Q: What does DD-r²SCANH give for InSiS3 (P-31m) (+1% biaxial strain in the (0001) plane, other dimensions held)?
A: The calculated band gap is 2.6 eV.